DFT results

Y_Al-B_Al in wurtzite aluminum nitride (charge +1, spin 1/2, about Cs symmetry, nucleus: Al with 4 N at 1.85 to 1.91 Å, 1.91 Å from the atom with the most spin, mean of 2 alike) was studied in r2SCAN on HSE06 geometries, where its net spin on the atom (in its Voronoi cell) equals -0.002 electrons.

Within HSE06, V_O-Zr_Hf in monoclinic hafnium oxide [P2_1/c] (charge +1, spin 1/2, on the O site with 3 Hf at a mean 2.08 Å, about C1 symmetry, nucleus: Hf with 6 O at 2.03 to 2.22 Å, 3.43 Å from the atom with the most spin) is found to have a net spin on the atom (in its Voronoi cell) of 0.183 electrons, a net s spin on the atom (in its PAW sphere) of 0.002 electrons, a net p spin on the atom (in its PAW sphere) of 0.005 electrons and a net d spin on the atom (in its PAW sphere) of 0.081 electrons.

Fe_i-Au_Si in diamond cubic silicon [Fd-3m] (charge -1, spin 2, about Cs symmetry, nucleus: Si with 3 Si at 2.33 to 2.34 Å, 1 Au at 2.41 Å and 1 Fe at 2.88 Å, 2.88 Å from the atom with the most spin) was studied in r2SCAN on HSE06 geometries (remark: the ground state is unsure), where its net spin on the atom (in its Voronoi cell) equals 0.059 electrons.

Within HSE06, H_i-La_Zr in monoclinic zirconia [P2_1/c] (charge -1, spin 1/2, about C1 symmetry, nucleus: La with 7 O at 2.26 to 2.46 Å, part of the defect, 3.61 Å from the atom with the most spin) (remark: this charge is never the stable one) is found to have a net spin on the atom (in its Voronoi cell) of 0.005 electrons, a net d spin on the atom (in its PAW sphere) of 0.002 electrons and a net f spin on the atom (in its PAW sphere) of 0.002 electrons.

The point defect Cr_La in A-lanthanum oxide (charge -1, spin 2, about C1 symmetry, nucleus: La with 7 O at 2.34 to 2.80 Å, 4.03 Å from the atom with the most spin) was studied in HSE06, where its net spin on the atom (in its Voronoi cell) equals 0.004 electrons, its net d spin on the atom (in its PAW sphere) equals 0.003 electrons and its net f spin on the atom (in its PAW sphere) equals 0.001 electrons.

Within HSE06, Rh on Ge's site in rutile GeO2 [P42/mnm] (charge +1, spin 1, about D2h symmetry, nucleus: Rh with 6 O at 1.91 to 1.92 Å, part of the defect and with the most spin) is found to have a net spin on the atom (in its Voronoi cell) of 1.088 electrons, a net s spin on the atom (in its PAW sphere) of 0.003 electrons, a net d spin on the atom (in its PAW sphere) of 1.088 electrons and a net f spin on the atom (in its PAW sphere) of -0.002 electrons.

Ga on Si's site next to interstitial H in zinc-blende SiGe [F-43m] (an ordered alloy, charge -1, spin 1/2, about Cs symmetry, nucleus: Si with 1 H at 1.58 Å and 3 Ge at 2.37 Å, with the most spin) was studied in HSE06 (remark: this charge is never the stable one; probably depends on the cell's size), where its net spin on the atom (in its Voronoi cell) equals 0.135 electrons, its net s spin on the atom (in its PAW sphere) equals 0.009 electrons and its net p spin on the atom (in its PAW sphere) equals 0.055 electrons.

Cl on C's site next to Ti on Si's site in 4H-SiC [P63mc] (4H polytype, charge +2, spin 1/2, on the quasi-cubic site of C and the quasi-cubic site of Si, about Cs symmetry, nucleus: Si with 4 C at 1.82 to 1.91 Å, 3.23 Å from the atom with the most spin, mean of 2 alike) was studied in DD-PBE0 on HSE06 geometries, where its net spin on the atom (in its Voronoi cell) equals 0.006 electrons.

Li_i-Al_Si in low quartz (silica) (charge +1, spin 1/2, about C1 symmetry, nucleus: Si with 4 O at 1.59 to 1.69 Å, 1.69 Å from the atom with the most spin) was studied in DD-PBE0 on HSE06 geometries (remark: HSE06, which gave the structure, may spread the hole too far), where its net spin on the atom (in its Voronoi cell) equals -0.012 electrons.

Ti_Hf-B_Si in tetragonal hafnium silicate [I4_1/amd] (charge 0, spin 1/2, about Cs symmetry, nucleus: Ti with 8 O at 1.98 to 2.28 Å, part of the defect, 2.03 Å from the atom with the most spin) was studied in HSE06 (remark: a lower, rearranged state exists), where its net spin on the atom (in its Voronoi cell) equals -0.033 electrons, its net s spin on the atom (in its PAW sphere) equals -0.002 electrons, its net p spin on the atom (in its PAW sphere) equals -0.003 electrons and its net d spin on the atom (in its PAW sphere) equals -0.034 electrons.

Within HSE06, Ni on Ti's site in rutile TiO2 [P42/mnm] (charge +2, spin 1, about Cs symmetry, nucleus: Ti with 6 O at 1.81 to 2.20 Å, 2.2 Å from the atom with the most spin) (remark: a lower, rearranged state exists; the ground state is unsure) is found to have a net spin on the atom (in its Voronoi cell) of -0.030 electrons, a net s spin on the atom (in its PAW sphere) of -0.002 electrons, a net p spin on the atom (in its PAW sphere) of -0.005 electrons and a net d spin on the atom (in its PAW sphere) of -0.026 electrons.

Al_Si-Al_Si in zircon-type ZrSiO4 (charge -1, spin 1/2, about Cs symmetry, nucleus: Al with 4 O at 1.70 to 1.81 Å, part of the defect, 1.81 Å from the atom with the most spin) was studied in HSE06 (remark: this charge is never the stable one), where its net spin on the atom (in its Voronoi cell) equals -0.005 electrons, its net s spin on the atom (in its PAW sphere) equals -0.003 electrons and its net p spin on the atom (in its PAW sphere) equals -0.006 electrons.

The point defect Ag_C in cubic diamond (carbon) (charge +1, spin 1, about C3v symmetry, nucleus: Ag with 12 C at 1.89 to 2.59 Å, part of the defect, 1.89 Å from the atom with the most spin) was studied in HSE06, where its net spin on the atom (in its Voronoi cell) equals 0.304 electrons, its net s spin on the atom (in its PAW sphere) equals -0.005 electrons, its net p spin on the atom (in its PAW sphere) equals 0.111 electrons, its net d spin on the atom (in its PAW sphere) equals 0.140 electrons and its net f spin on the atom (in its PAW sphere) equals 0.004 electrons.

V_Ga-Si_Ga in zinc-blende gallium phosphide [F-43m] (charge 0, spin 1, about Cs symmetry, nucleus: Si with 4 P at 2.23 to 2.30 Å, part of the defect, 4.55 Å from the atom with the most spin) was studied in HSE06, where its net spin on the atom (in its Voronoi cell) equals -0.002 electrons, its net s spin on the atom (in its PAW sphere) equals -0.001 electrons, its net p spin on the atom (in its PAW sphere) equals -0.001 electrons and its net d spin on the atom (in its PAW sphere) equals 0.001 electrons.

Zr_Al-La_Al in sapphire (alumina) (charge -1, spin 1, about C1 symmetry, nucleus: La with 8 O at 2.16 to 3.06 Å, part of the defect, 2.79 Å from the atom with the most spin) was studied in PBEsol on HSE06 geometries, where its net spin on the atom (in its Voronoi cell) equals 0.332 electrons.

The point defect Ni_Y in bixbyite yttrium oxide (charge -2, spin 1/2, on the Y site with 6 O at a mean 2.28 Å, about C1 symmetry, nucleus: Y with 6 O at 2.22 to 2.33 Å, 3.24 Å from the atom with the most spin) was studied in HSE06, where its net spin on the atom (in its Voronoi cell) equals -0.012 electrons, its net s spin on the atom (in its PAW sphere) equals -0.001 electrons, its net p spin on the atom (in its PAW sphere) equals -0.002 electrons and its net d spin on the atom (in its PAW sphere) equals -0.007 electrons.